{"compound": "2H-GaP", "system": "(10-10) facet, 10.1 Å thick film", "experiment": "GaP (F-43m): ionisation energy = 6.01 eV", "method": "PBE", "ionization potential [eV]": 5.3}
{"compound": "Li6VCl8 Suzuki phase", "method": "PBE", "largest spin moment on one atom [μB]": 3.128}
{"compound": "monoclinic ordered Sn0.25Ge0.75S0.25Se0.75", "space_group": "Pm", "method": "rev-vdW-DF2", "shear modulus (Hill average) [GPa]": 19.43, "Young's modulus (Hill average) [GPa]": 47.65, "Poisson's ratio (Hill average)": 0.226}
{"compound": "Ge2As2Te5", "space_group": "P-3m1", "system": "Ga substituting for Ge, 1 in 8", "method": "r2SCAN+rVV10", "remark": "doubtful: it includes the strain energy of another functional's geometry", "substitution energy [eV]": -0.3}
{"compound": "PdAuSn8", "space_group": "C222", "method": "PBE", "volume [Å³/atom]": 25}
{"compound": "Cu4Zn", "space_group": "I4/m", "system": "(110) surface, 12.3 Å film", "method": "revPBE", "remark": "doubtful: it includes the strain energy of another functional's geometry", "surface energy [J/m2]": 1.8}
{"compound": "Mg2AsBr", "space_group": "R-3m", "method": "HSE06@PBE", "theoretical band gap [eV]": 1.4}
{"compound": "orthorhombic InI", "space_group": "Cmcm", "system": "(001) facet, 4.7 Å thick film", "method": "HSE06@PBE", "theoretical smallest direct gap [eV]": 2.578}